{"compound": "CsRuBr6", "space_group": "F-43m", "method": "r²SCAN+rVV10", "energy of formation [eV per atom]": -0.74}
{"compound": "C15H17N3O2", "space_group": "P2_1, no. 4", "method": "r²SCAN+rVV10", "energy of formation [eV per atom]": -0.13}
{"compound": "HfTaNb2", "space_group": "P4/mmm, no. 123", "method": "DFT-r2SCAN", "energy of formation [eV per atom]": 0.06}
{"compound": "Tl2Ag5F12", "space_group": "P-1, no. 2", "method": "DFT-r2SCAN", "energy of formation [eV per atom]": -1.53}
{"compound": "Sc6PdAg5", "space_group": "Cmmm", "method": "DFT-r2SCAN", "energy of formation [eV per atom]": -0.37}
{"compound": "Ir2FeGa", "space_group": "Fm-3m, no. 225", "method": "DFT-r2SCAN", "energy of formation [eV per atom]": -0.35}
{"compound": "LiRhAl2", "space_group": "Fm-3m, no. 225", "method": "DFT-r2SCAN", "energy of formation [eV per atom]": -0.74}
{"compound": "CaNiRuSi2", "space_group": "I-4m2, no. 119", "method": "DFT-r2SCAN", "energy of formation [eV per atom]": -0.73}
{"compound": "lithium formate monohydrate (CH3LiO3)", "method": "r²SCAN+rVV10", "energy of formation [eV per atom]": -1.30}
{"compound": "Ba2MoF7", "space_group": "P1, no. 1", "method": "r²SCAN+U", "energy of formation [eV per atom]": -3.61}
{"compound": "NiPdPuO6", "space_group": "P-31c", "method": "r²SCAN+U", "energy of formation [eV per atom]": -1.61}
{"compound": "boyleite (ZnSO4·4H2O)", "method": "r²SCAN+rVV10", "energy of formation [eV per atom]": -1.27}
{"compound": "CoRh6Zn", "space_group": "C2/m, no. 12", "method": "DFT-r2SCAN", "energy of formation [eV per atom]": -0.09}
{"compound": "Ca5In2Si2", "space_group": "Cmce, no. 64", "method": "DFT-r2SCAN", "energy of formation [eV per atom]": -0.50}
{"compound": "LaMg3Zn3", "space_group": "P6_3/m, no. 176", "method": "DFT-r2SCAN", "energy of formation [eV per atom]": -0.15}
{"compound": "V(SO4)F", "space_group": "P-1, no. 2", "method": "r²SCAN+U", "energy of formation [eV per atom]": -2.12}
{"compound": "Sc2NiPt", "space_group": "Amm2, no. 38", "method": "DFT-r2SCAN", "energy of formation [eV per atom]": -0.86}
{"compound": "K4NiO4", "space_group": "P42/nmc", "method": "r²SCAN+U", "energy of formation [eV per atom]": -1.25}
{"compound": "angelellite (Fe4O3(AsO4)2)", "space_group": "P-1, no. 2", "method": "r²SCAN+U", "energy of formation [eV per atom]": -1.59}
{"compound": "Sr2Ga3Al4Sn", "space_group": "P-4m2, no. 115", "method": "DFT-r2SCAN", "energy of formation [eV per atom]": -0.35}
{"compound": "Y3Rh2Si3", "space_group": "Cmcm, no. 63", "method": "DFT-r2SCAN", "energy of formation [eV per atom]": -1.06}
{"compound": "Ta4Ni2C", "space_group": "Fd-3m", "method": "DFT-r2SCAN", "energy of formation [eV per atom]": -0.47}
{"compound": "Ca4NiZn3", "space_group": "Pmm2, no. 25", "method": "DFT-r2SCAN", "energy of formation [eV per atom]": -0.21}
{"compound": "LaY2Si4", "space_group": "Immm", "method": "DFT-r2SCAN", "energy of formation [eV per atom]": -0.83}
{"compound": "UNi4Zn", "space_group": "F-43m, no. 216", "method": "DFT-r2SCAN", "energy of formation [eV per atom]": -0.26}
{"compound": "Rb4(O2)3", "space_group": "P1, no. 1", "method": "DFT-r2SCAN", "energy of formation [eV per atom]": -1.02, "observed": "Rb2O3 (I-43d): formation enthalpy -527.5 kJ/mol (298 K)"}
{"compound": "Tl2AgF6", "space_group": "P42/mnm", "method": "DFT-r2SCAN", "energy of formation [eV per atom]": -1.76}
{"compound": "Mg3In4", "space_group": "I4/mmm, no. 139", "method": "DFT-r2SCAN", "energy of formation [eV per atom]": -0.06}
{"compound": "CsKPuF6", "space_group": "P-31c", "method": "DFT-r2SCAN", "energy of formation [eV per atom]": -3.51}
{"compound": "C9H9BrCuN5", "space_group": "P-1, no. 2", "method": "r²SCAN+rVV10", "energy of formation [eV per atom]": 0.03}
{"compound": "Y5In2Ga", "space_group": "Pbam, no. 55", "method": "DFT-r2SCAN", "energy of formation [eV per atom]": -0.54}
{"compound": "monoclinic KPb2Br5", "method": "r²SCAN+rVV10", "energy of formation [eV per atom]": -1.31}